According to HSE06 on r2SCAN geometries, an O atom (bonded to 2 Ga and 1 Zn at 1.84 to 2.11 Å) in amorphous Ga-Zn mixed oxide with a molar Ga-to-Zn ratio of 5:1 (defect-free, quenched sample 2) (remark: such values missed their lab check; a learned potential made the glass) has a C_Q (e²qQ/h) of ¹⁷O of 5.21 MHz.
At the r²SCAN level, an O atom (bonded to 1 In, 1 Ga and 2 Zn; 3.61 Å from the defect) at an O vacancy holding one H (charge +1; as H on metal; the missing O was bonded to 1 In, 1 Ga and 2 Zn; nearest metals Zn at 1.7 Å, Zn at 1.8 Å, Ga at 2.1 Å, In at 3.0 Å and Zn at 3.2 Å) in a-InGaZnO4 model prepared by cooling at 3 K/ps (remark: such values missed their lab check; a learned potential made the glass; includes a lasting rearrangement of the glass) shows a C_Q (e²qQ/h) of ¹⁷O of -4.12 MHz and an asymmetry ηQ of the quadrupole coupling tensor of 0.49.
At the r²SCAN level, an O atom (bonded to 2 Ga and 1 Zn; 2.75 Å from the defect) at interstitial H (charge -1; as H on metal; nearest metals Ga at 1.6 Å, Zn at 2.1 Å, Ga at 2.6 Å, Zn at 2.7 Å and Ga at 3.1 Å) in amorphous mixed oxide of indium, gallium and zinc in the atomic proportions 1:1:2 (remark: such values missed their lab check; a learned potential made the glass; usually not the lowest form at this charge) shows a C_Q (e²qQ/h) of ¹⁷O of 5.11 MHz and an asymmetry ηQ of the quadrupole coupling tensor of 0.11.
At the r²SCAN level, an O atom (bonded to 2 In, 1 Ga and 1 Zn; 2.86 Å from the defect) at an O vacancy holding two H (charge 0; as two H on metals; the missing O was bonded to 1 In, 1 Ga and 1 Zn; nearest metals Zn at 1.9 Å, Ga at 1.9 Å, In at 2.3 Å, Zn at 3.4 Å and Zn at 3.5 Å) in amorphous mixed oxide of indium, gallium and zinc in the atomic proportions 5:1:6 (remark: such values missed their lab check; a learned potential made the glass) shows a C_Q (e²qQ/h) of ¹⁷O of 2.90 MHz and an asymmetry ηQ of the quadrupole coupling tensor of 0.61.
At the r²SCAN level, an O atom (bonded to 3 In and 1 Zn; 3.13 Å from the defect) (the higher in coupling of 2 such) at an O vacancy (charge 0; the missing O was bonded to 2 In and 3 Zn; nearest metals Zn at 1.7 Å, In at 2.0 Å, Zn at 2.2 Å, Zn at 2.6 Å and In at 2.6 Å) in amorphous In-Zn mixed oxide with a molar In-to-Zn ratio of 1:1 (remark: such values missed their lab check; a learned potential made the glass) shows a C_Q (e²qQ/h) of ¹⁷O of -1.79 MHz and an asymmetry ηQ of the quadrupole coupling tensor of 0.81.
According to HSE06 on r2SCAN geometries, an O atom (bonded to 2 In and 1 Ga; to 2 In, 1 Ga and 1 Zn without the defect; 3.98 Å from the defect) at interstitial H (charge +1; as a hydroxyl; nearest metals Zn at 2.5 Å, In at 2.6 Å, In at 2.9 Å, In at 3.1 Å and Ga at 3.2 Å) in amorphous mixed oxide of indium, gallium and zinc in the atomic proportions 4:2:3 (remark: such values missed their lab check; a learned potential made the glass) has a C_Q (e²qQ/h) of ¹⁷O of 5.17 MHz.
At the HSE06 on r2SCAN geometries level, an O atom (bonded to 2 In and 1 Ga; 3.87 Å from the defect) at interstitial H (charge +1; as a hydroxyl; nearest metals Zn at 2.3 Å, Ga at 2.4 Å, Zn at 2.9 Å, Zn at 3.0 Å and In at 3.0 Å) in amorphous mixed oxide of indium, gallium and zinc in the atomic proportions 2:1:1 (remark: such values missed their lab check; a learned potential made the glass; the structure isn't a minimum in HSE06) shows a C_Q (e²qQ/h) of ¹⁷O of 5.50 MHz.
At the LAK on r2SCAN geometries level, an O atom (bonded to 3 In at 2.07 to 2.16 Å) in amorphous In-Ga-Zn oxide (In:Ga:Zn = 4:1:1) (defect-free, quenched sample 1) (remark: such values missed their lab check; a learned potential made the glass) shows a C_Q (e²qQ/h) of ¹⁷O of 2.22 MHz.
According to LAK on r2SCAN geometries, an O atom (bonded to 3 In; 3.10 Å from the defect) at an O vacancy holding two H (charge 0; as two H on metals; the missing O was bonded to 2 In, 1 Ga and 1 Zn; nearest metals Zn at 1.9 Å, Ga at 2.1 Å, In at 2.5 Å, In at 3.1 Å and In at 3.6 Å) in amorphous mixed oxide of indium, gallium and zinc in the atomic proportions 3:2:1 (remark: such values missed their lab check; a learned potential made the glass) has a C_Q (e²qQ/h) of ¹⁷O of 4.64 MHz.
At the LAK on r2SCAN geometries level, an O atom (bonded to 3 In and 1 Zn at 1.97 to 2.52 Å) in amorphous mixed oxide of indium, gallium and zinc in the atomic proportions 5:1:3 (defect-free, quenched sample 1) (remark: such values missed their lab check; a learned potential made the glass) shows a C_Q (e²qQ/h) of ¹⁷O of 3.76 MHz.
At the HSE06 on r2SCAN geometries level, an O atom (bonded to 2 In and 2 Zn; 3.10 Å from the defect) at an O vacancy holding one H (charge -1; as H on metal; the missing O was bonded to 1 In, 1 Ga and 1 Zn; nearest metals In at 2.0 Å, Zn at 2.1 Å, Ga at 2.6 Å, Ga at 3.2 Å and Zn at 3.5 Å) in amorphous mixed oxide of indium, gallium and zinc in the atomic proportions 1:2:1 (remark: such values missed their lab check; a learned potential made the glass; metals trap two of the electrons, and in HSE06 such forms are almost never as stable as charge +1; includes a lasting rearrangement of the glass) shows a C_Q (e²qQ/h) of ¹⁷O of 1.67 MHz.
According to r²SCAN, an O atom (bonded to 1 In and 2 Ga; 3.47 Å from the defect) at interstitial H (charge +1; as a hydroxyl; nearest metals Ga at 2.5 Å, Ga at 2.6 Å, In at 2.7 Å, Ga at 2.7 Å and In at 2.9 Å) in amorphous In-Ga mixed oxide with a molar In-to-Ga ratio of 1:2 (remark: such values missed their lab check; a learned potential made the glass; includes a lasting rearrangement of the glass) has a C_Q (e²qQ/h) of ¹⁷O of 4.16 MHz and an asymmetry ηQ of the quadrupole coupling tensor of 0.19.
At the LAK on r2SCAN geometries level, an O atom (bonded to 4 In at 2.13 to 2.23 Å) in amorphous mixed oxide of indium, gallium and zinc in the atomic proportions 2:2:1 (defect-free, quenched sample 5) (remark: such values missed their lab check; a learned potential made the glass) shows a C_Q (e²qQ/h) of ¹⁷O of 2.54 MHz.
According to HSE06 on r2SCAN geometries, an O atom (neighbours Zn at 1.95 Å (which has 4 O), Zn at 1.96 Å (5 O), In at 2.13 Å (5 O); 2.34 Å from the defect) at interstitial H (charge -1; as H on metal; nearest metals Zn at 1.7 Å, Zn at 1.8 Å, Zn at 2.2 Å, Zn at 2.7 Å and Zn at 2.9 Å) in amorphous mixed oxide of indium, gallium and zinc in the atomic proportions 1:1:4 (remark: such values missed their lab check; a learned potential made the glass; usually not the lowest form at this charge) has a C_Q (e²qQ/h) of ¹⁷O of 2.61 MHz and an asymmetry ηQ of the quadrupole coupling tensor of 0.40.
At the HSE06 on r2SCAN geometries level, an O atom (bonded to 1 In and 3 Zn; 2.71 Å from the defect) at interstitial H (charge -1; as H on metal; nearest metals Zn at 1.6 Å, In at 2.0 Å, Zn at 2.3 Å, Zn at 2.8 Å and In at 3.3 Å) in amorphous In-Zn oxide (In:Zn = 1:2) (remark: such values missed their lab check; a learned potential made the glass; usually not the lowest form at this charge) shows a C_Q (e²qQ/h) of ¹⁷O of -4.96 MHz.
According to LAK on r2SCAN geometries, an O atom (bonded to 4 In; 2.66 Å from the defect) at an O vacancy holding one H (charge +1; as H on metal; the missing O was bonded to 3 In; nearest metals In at 2.3 Å, In at 2.7 Å, In at 2.8 Å, In at 2.8 Å and In at 3.6 Å) in amorphous In2O3 (remark: such values missed their lab check; a learned potential made the glass) has a C_Q (e²qQ/h) of ¹⁷O of 2.07 MHz.
According to LAK on r2SCAN geometries, an O atom (bonded to 4 In; 3.14 Å from the defect) at an O vacancy (charge 0; the missing O was bonded to 2 In and 1 Ga; nearest metals In at 1.7 Å, In at 1.7 Å, Ga at 2.6 Å, Ga at 3.1 Å and Ga at 3.3 Å) in amorphous In-Ga mixed oxide with a molar In-to-Ga ratio of 2:1 (remark: such values missed their lab check; a learned potential made the glass; it may ionize in a larger cell) has a C_Q (e²qQ/h) of ¹⁷O of 2.38 MHz.
According to LAK on r2SCAN geometries, an O atom (bonded to 1 Ga and 3 Zn; 3.87 Å from the defect) at an O vacancy holding two H (charge +2; as one H on metal and a hydroxyl; the missing O was bonded to 3 Ga; nearest metals Ga at 1.6 Å, Ga at 2.0 Å, Ga at 2.7 Å, Ga at 3.4 Å and Ga at 3.4 Å) in amorphous Ga-Zn mixed oxide with a molar Ga-to-Zn ratio of 2:1 (remark: such values missed their lab check; a learned potential made the glass; includes a lasting rearrangement of the glass) has a C_Q (e²qQ/h) of ¹⁷O of 4.38 MHz.
According to HSE06 on r2SCAN geometries, an O atom (bonded to 2 In, 1 Ga and 1 Zn; 3.11 Å from the defect) at an O vacancy (charge 0; the missing O was bonded to 3 In and 1 Ga; nearest metals Ga at 1.6 Å, In at 1.9 Å, In at 2.4 Å, In at 2.4 Å and Ga at 3.5 Å) in amorphous mixed oxide of indium, gallium and zinc in the atomic proportions 2:1:2 (remark: such values missed their lab check; a learned potential made the glass) has a C_Q (e²qQ/h) of ¹⁷O of -3.33 MHz.
According to HSE06 on r2SCAN geometries, an O atom (bonded to 2 In, 1 Ga and 1 Zn; 3.55 Å from the defect) at interstitial H (charge -1; as a hydroxyl; nearest metals Zn at 2.3 Å, Zn at 2.5 Å, In at 2.8 Å, In at 2.8 Å and Zn at 2.9 Å) in amorphous In-Ga-Zn oxide (In:Ga:Zn = 3:1:2) (remark: such values missed their lab check; a learned potential made the glass; it may ionize in a larger cell; metals trap two of the electrons, and in HSE06 such forms are almost never as stable as charge +1) has a C_Q (e²qQ/h) of ¹⁷O of 2.54 MHz.
According to HSE06 on r2SCAN geometries, an O atom (bonded to 1 Ga and 2 Zn; 3.23 Å from the defect) at interstitial H (charge +1; as a hydroxyl; nearest metals Ga at 2.3 Å, Zn at 2.3 Å, Ga at 2.4 Å, Ga at 2.6 Å and Zn at 2.8 Å) in amorphous Ga-Zn mixed oxide with a molar Ga-to-Zn ratio of 1:1 (remark: such values missed their lab check; a learned potential made the glass) has a C_Q (e²qQ/h) of ¹⁷O of 5.42 MHz.
At the HSE06 on r2SCAN geometries level, an O atom (bonded to 2 In and 1 Ga; 3.20 Å from the defect) at an O vacancy (charge 0; the missing O was bonded to 2 In and 1 Ga; nearest metals Ga at 1.8 Å, In at 2.1 Å, In at 2.6 Å, In at 3.1 Å and In at 3.2 Å) in amorphous In-Ga-Zn oxide (In:Ga:Zn = 10:1:1) (remark: such values missed their lab check; a learned potential made the glass; it may ionize in a larger cell) shows a C_Q (e²qQ/h) of ¹⁷O of 5.07 MHz.
According to LAK on r2SCAN geometries, an O atom (bonded to 1 In and 3 Zn; 3.64 Å from the defect) at an O vacancy (charge +2; the missing O was bonded to 2 In and 2 Zn; nearest metals In at 1.8 Å, Zn at 2.2 Å, Zn at 2.5 Å, In at 2.9 Å and Zn at 3.2 Å) in amorphous In-Zn mixed oxide with a molar In-to-Zn ratio of 1:5 (remark: such values missed their lab check; a learned potential made the glass) has a C_Q (e²qQ/h) of ¹⁷O of 2.59 MHz.
At the LAK on r2SCAN geometries level, an O atom (bonded to 3 In and 1 Zn at 2.02 to 2.22 Å) in amorphous mixed oxide of indium, gallium and zinc in the atomic proportions 3:1:1 (defect-free, quenched sample 3) (remark: such values missed their lab check; a learned potential made the glass) shows a C_Q (e²qQ/h) of ¹⁷O of 2.10 MHz.
According to HSE06 on r2SCAN geometries, an O atom (bonded to 3 Ga; 2.77 Å from the defect) at interstitial H (charge -1; as a hydroxyl; nearest metals Ga at 2.6 Å, Ga at 2.6 Å, In at 2.8 Å, Ga at 3.1 Å and Ga at 3.1 Å) in amorphous In-Ga mixed oxide with a molar In-to-Ga ratio of 1:5 (remark: such values missed their lab check; a learned potential made the glass; metals trap two of the electrons, and in HSE06 such forms are almost never as stable as charge +1) has a C_Q (e²qQ/h) of ¹⁷O of 4.94 MHz.
At the HSE06 on r2SCAN geometries level, an O atom (bonded to 2 In and 2 Zn at 1.95 to 2.21 Å) in amorphous In-Zn oxide (In:Zn = 2:1) (defect-free, quenched sample 1) (remark: such values missed their lab check; a learned potential made the glass; the sign means little, as η is near 1) shows a C_Q (e²qQ/h) of ¹⁷O of -1.32 MHz.
At the r²SCAN level, an O atom (neighbours Ga at 1.84 Å (which has 4 O), Ga at 1.90 Å (5 O), Ga at 1.91 Å (3 O); 3.06 Å from the defect) at an O vacancy (charge 0; the missing O was bonded to 3 Ga; nearest metals Ga at 1.5 Å, Ga at 1.7 Å, Ga at 2.2 Å, Ga at 3.3 Å and Ga at 3.5 Å) in amorphous Ga2O3 (a-Ga2O3) (remark: such values missed their lab check; a learned potential made the glass) shows a C_Q (e²qQ/h) of ¹⁷O of 5.60 MHz and an asymmetry ηQ of the quadrupole coupling tensor of 0.20.
At the r2SCAN with semicore states level, an O atom (bonded to 2 In and 2 Zn at 1.97 to 2.21 Å) in amorphous In-Zn oxide (In:Zn = 1:3) (defect-free, quenched sample 2) (remark: such values missed their lab check; a learned potential made the glass; the sign means little, as η is near 1) shows a C_Q (e²qQ/h) of ¹⁷O of 2.53 MHz.
According to r2SCAN with semicore states, an O atom (bonded to 1 In and 2 Ga at 1.86 to 2.19 Å) in amorphous mixed oxide of indium, gallium and zinc in the atomic proportions 1:4:1 (defect-free, quenched sample 2) (remark: such values missed their lab check; a learned potential made the glass) has a C_Q (e²qQ/h) of ¹⁷O of 6.50 MHz.
At the HSE06 on r2SCAN geometries level, an O atom (bonded to 1 In and 3 Zn at 1.95 to 2.12 Å) in amorphous mixed oxide of indium, gallium and zinc in the atomic proportions 1:3:2 (defect-free, quenched sample 7) (remark: such values missed their lab check; a learned potential made the glass; the sign means little, as η is near 1) shows a C_Q (e²qQ/h) of ¹⁷O of -2.12 MHz.